planar-constrained hexagonal h-ZnO doped with Ga on 8.33% of cation sites and charge-balanced by 4.17% cation vacancies, fully relaxed, single Zn₄₂Ga₄O₄₈ SQS / DFT-r2SCAN (remark: the same calculation in HSE06 missed its lab check) / calculated Eg (counting any defect levels): 1.4 eV